First-principles data

- CH3C(CH2)(CH3)N adsorbed on Mo(110) with an Cl precoverage of 7.1 nm⁻², slab area 1.12 × 10⁻¹⁴ cm² per cell: r2SCAN+rVV10//rev-vdW-DF2 (remark: the same calculation in rev-vdW-DF2 missed its lab check on clean surfaces; the layer rearranges into a higher form than its reference, and a lower one may exist) formation energy relative to CH4(g), NH3(g) and H2(g) 2.96 eV, adsorption energy relative to that on the clean surface (positive = destabilized) 1.58 eV
- COOH adsorbed on Ir(111) precovered with 11.6 F per nm², 1.03 nm² cell: optB88-vdW//rev-vdW-DF2 (remark: the same calculation in rev-vdW-DF2 missed its lab check on clean surfaces) formation energy relative to H2O(g), CH4(g) and H2(g) 0.36 eV, adsorption energy relative to that on the clean surface (positive = destabilized) -0.62 eV
- an O vacancy near the interface of amorphous Al2O3 on amorphous InGaZnO4, 6.4 Å into the amorphous InGaZnO4 from interface 1, at a site bonded to 2 In + 2 Zn, Fermi level at the VBM of amorphous InGaZnO4, against O2 molecules: HISS (remark: one site in one model; the defect moves or rebonds away from this site; not converged with the cell's size; a lower structure may be missing; not checked against measurements) ΔEf, charge state +2 -3.59 eV
- SiHF2 on δ-Ni2Si(100), Ni-terminated, in the b < a < c axis setting: rev-vdW-DF2 (remark: this method missed its lab check) formation energy relative to HF(g), SiH4(g) and H2(g) -3.92 eV
- N on O's site in amorphous InGaZnO4, at an O site originally bonded to Ga at 1.82 Å, In at 2.10 Å, In at 2.11 Å, Fermi level at the conduction band minimum, against ½N2 and ½O2: HISS (remark: a learned potential made the glass; not checked against measurements, and a related check on crystals missed; a single hole may be bound too weakly; one site in one model) ΔEf (charge 0) 4.58 eV
- AlF2 adsorbate on the Al/Co-terminated CoAl(110) facet: optB88-vdW//rev-vdW-DF2 (remark: the same calculation in rev-vdW-DF2 missed its lab check) formation energy relative to Al(s), HF(g) and H2(g) -4.44 eV
- MoNBr3 adsorbed on the Mo/N-terminated (001) surface of β-Mo2N: optB88-vdW//rev-vdW-DF2 (remark: the same calculation in rev-vdW-DF2 missed its lab check) ΔEf [Mo(s), HBr(g), NH3(g), H2(g) reference] -5.74 eV
- an O vacancy holding one H in amorphous In-Ga-Zn oxide (In:Ga:Zn = 4:2:3), mean over 3 sites with 1 In + 1 Ga + 2 Zn around the site, Fermi level at the conduction band minimum, against ½O2 and ½H2: HSE06 (remark: a learned potential made the glass; not checked against measurements; some of its traps are shallow in r2SCAN, and may ionise in a larger cell) ΔEf (charge -1) 4.89 eV
- V_Rh at the fcc Rh(100) surface, ideal bulk-truncated surface: r²SCAN (remark: not checked against measurements; may include the magnetism of the slab's underside; uses lower magnetic states in which it wasn't relaxed) ΔEf (bulk reference) 0.62 eV
- O interstitial in amorphous In-Ga-Zn-O (In:Ga:Zn = 1:2:1), at a site where it rests at charge 0 as a peroxide ion, with O bonded to Ga at 1.93 Å, Zn at 2.11 Å, and O bonded to Ga at 1.93 Å, In at 2.23 Å, Fermi level at the conduction band minimum, against ½O2: HSE06 (remark: a learned potential made the glass; not checked against measurements, and a related check on crystals missed; one site in one model) ΔEf (charge 0) 1.19 eV, ΔEf (charge -2) -1.09 eV
- SiH2Cl adsorbed on C49 TiSi2(021) with Si termination (a < c < b setting): optB88-vdW//rev-vdW-DF2 (remark: the same calculation in rev-vdW-DF2 missed its lab check) formation energy relative to SiH4(g), HCl(g) and H2(g) -1.73 eV
- nitrogen substituting for oxygen in amorphous indium zinc oxide with In:Zn = 1:3, where the host O had bonds of 2.02 Å to Zn and 2.11, 2.11 and 2.45 Å to In, Fermi level at the bottom of the conduction band, with respect to 1/2 N2 and 1/2 O2: HSE06 (remark: a learned potential made the glass; not checked against measurements, and a related check on crystals missed; a single hole may be bound too weakly; one site in one model) ΔEf (charge 0) 4.58 eV
- single N-for-O substitution in an amorphous oxide with cation composition In:Ga:Zn = 2:1:3, on a fourfold O site with Zn (1.98, 2.08 Å) and In (2.17, 2.22 Å) neighbors in the pristine host, Fermi energy at the conduction band edge, with respect to ½N2 and ½O2: HISS (remark: a learned potential made the glass; not checked against measurements, and a related check on crystals missed; one site in one model) ΔEf (charge +1) 6.52 eV, ΔEf (charge -1) 3.98 eV
- interstitial molecular N2 in amorphous gallium zinc oxide (Ga:Zn = 1:1), EF = EC, N2 gas reference, site bordering a void, molecular N2 for q = 0, one N without metal bonds, the other with N–Zn bond length 2.29 Å: HSE06 (remark: a learned potential made the glass; not checked against measurements; without dispersion; one site in one model) ΔEf (charge 0) 1.76 eV
- CH2CCH(ads) on nitrogen-terminated ε-TaN(10-11): r2SCAN+rVV10//rev-vdW-DF2 (remark: the same calculation in rev-vdW-DF2 missed its lab check) formation energy with CH4(g) and H2(g) as reference states 1.60 eV
- atomic N on the mixed Co/Si-terminated CoSi2(110) surface: r2SCAN+rVV10//rev-vdW-DF2 (remark: the same calculation in rev-vdW-DF2 missed its lab check) formation energy with NH3(g) and H2(g) as reference states 0.48 eV
- single Cl-for-O substitution in an amorphous oxide with cation composition In:Ga:Zn = 2:3:1, on a fourfold O site with Ga (1.87, 2.04 Å) and In (2.26, 2.41 Å) neighbors in the pristine host, Fermi energy at the conduction band edge, with respect to ½Cl2 and ½O2: HISS (remark: a learned potential made the glass; not checked against measurements; one site in one model; may include the glass's own relaxation) ΔEf (charge +1) 2.47 eV, ΔEf (charge -1) 3.55 eV
- one absorbed water molecule (undissociated or split into a hydroxyl pair) in an amorphous oxide with cation ratio In:Ga:Zn = 1:4:1, at a site beside a void where it rests at charge 0 as two hydroxyls, with O bonded to Ga at 1.84 Å, Zn at 2.09 Å, and O bonded to In at 2.21 Å, In at 2.26 Å, In at 2.44 Å, Fermi level at the conduction band minimum, against water vapour: HISS (remark: a learned potential made the glass; not checked against measurements, and a related check on crystals missed; without dispersion; one site in one model) ΔEf (charge 0) -1.14 eV
- Al(C2H5)3I adsorbate on γ-phase TiAl(110) with Al termination: optB88-vdW//rev-vdW-DF2 (remark: the same calculation in rev-vdW-DF2 missed its lab check) ΔEf [Al(s), CH4(g), HI(g), H2(g) reference] 1.60 eV
- fluorine substituting for oxygen in amorphous indium zinc oxide with In:Zn = 2:1, former O site (4 × In, originally 2.07, 2.15, 2.23, 2.52 Å), EF at CB edge, vs. 1/2 F2 and 1/2 O2: r²SCAN (remark: a learned potential made the glass; not checked against measurements; one site in one model) ΔEf (charge +1) -1.72 eV
- interstitial H near the interface of HfO2/SiO2 on Si(110), 1.7 Å into the amorphous SiO2 from interface 4, the lower (110) face of Si against SiO2, bonded to 1 O at charge +1, bonded to 2 Hf at charge -1, Fermi level at the VBM of Si, against H2 molecules: r²SCAN (remark: one site in one model; not checked against measurements) ΔEf, charge state +1 0.71 eV
- Co(cyclo[CCHCHCHCH])Cp adsorbed on Co/Si-terminated CoSi(100): r2SCAN+rVV10//rev-vdW-DF2 (remark: the same calculation in rev-vdW-DF2 missed its lab check; the slab's lower magnetic state isn't used) formation energy relative to Co(s), CH4(g) and H2(g) 11.30 eV
- adsorbed COH on silicon-terminated MoSi2(10-11) (hexagonal polymorph): optB88-vdW//rev-vdW-DF2 (remark: the same calculation in rev-vdW-DF2 missed its lab check) formation energy relative to CH4(g), H2O(g) and H2(g) 1.85 eV
- C_i near the SiO2/4H-SiC(1-100) interface, 1.1 Å into the amorphous SiO2 from interface 1, bonded to 1 C + 1 O at charge +2, bonded to 1 O + 2 Si at charge -2, Fermi level at the VBM of 4H-SiC, against graphite: HSE06 (remark: one site in one model; includes a wider rearrangement of the stack; not checked against measurements) ΔEf, charge state -1 6.49 eV
- CN on the (0001) surface of ruthenium precovered with 7.9 CH species per nm², slab area 1.02 × 10⁻¹⁴ cm² per cell: RPBE//rev-vdW-DF2 (remark: the same calculation in rev-vdW-DF2 missed its lab check on clean surfaces; the layer has a lower arrangement that the search missed) formation energy relative to CH4(g), NH3(g) and H2(g) 2.63 eV, adsorption energy relative to that on the clean surface (positive = destabilized) 0.33 eV
- the Cu adatom on fcc Cu(311), in a larger cell of 165 sites, ideal cut: PBEsol (remark: not checked against measurements) ΔEf (bulk reference) 0.24 eV
- an interstitial O2 molecule in amorphous In-Ga oxide (In:Ga = 2:1), at a site beside a void where it rests at charge 0 as a triplet O2 molecule, with O bonded to In at 2.62 Å, and O bonded to no metal, Fermi level at the conduction band minimum, against O2 gas: r²SCAN (remark: a learned potential made the glass; not checked against measurements, and a related check on crystals missed; without dispersion; one site in one model) ΔEf (charge 0) 1.11 eV, ΔEf (charge -1) 0.72 eV, ΔEf (charge -2) 0.66 eV
- Al(CH3CH(CH2)CH3)(Me-amd) adsorbed on Al/Sc-terminated Al3Sc(111), Me-amd: N,N'-dimethylacetamidinate: rev-vdW-DF2 (remark: this method missed its lab check) ΔEf [Al(s), CH4(g), NH3(g), H2(g) reference] 4.46 eV
- interstitial molecular O2 in amorphous indium zinc oxide (In:Zn = 1:5), void-adjacent sites (mean), Fermi energy at the CB minimum, w.r.t. O2 gas: DD-PBE0 (remark: a learned potential made the glass; not checked against measurements, and a related check on crystals missed; without dispersion; the sites that gave a value needn't be typical) ΔEf (charge 0) 1.55 eV
- C2(ads) on Al3Ti(110) with Al termination: r2SCAN+rVV10//rev-vdW-DF2 (remark: the same calculation in rev-vdW-DF2 missed its lab check) formation energy with CH4(g) and H2(g) as reference states 4.02 eV
- interstitial O in amorphous Ga-Zn oxide (Ga:Zn = 1:5), at a site where it rests at charge 0 as a peroxide ion, with O bonded to Zn at 1.94 Å, Zn at 2.00 Å, and O bonded to Zn at 1.96 Å, Zn at 1.97 Å, Fermi level at the conduction band minimum, against ½O2: HSE06 (remark: a learned potential made the glass; not checked against measurements, and a related check on crystals missed; one site in one model) ΔEf (charge 0) 0.75 eV, ΔEf (charge -2) -1.52 eV
- O interstitial in an amorphous Ga-Zn mixed oxide (Ga:Zn = 5:1 by moles of metal), site whose q = 0 relaxed structure is a peroxide, Ga–O distances 1.94 and 2.03 Å to one O and 1.91 and 2.08 Å to its partner, n-type limit with EF at the CBM, ½O2 reservoir: DD-PBE0 (remark: a learned potential made the glass; not checked against measurements, and a related check on crystals missed; one site in one model) ΔEf (charge 0) 1.19 eV, ΔEf (charge -2) -3.52 eV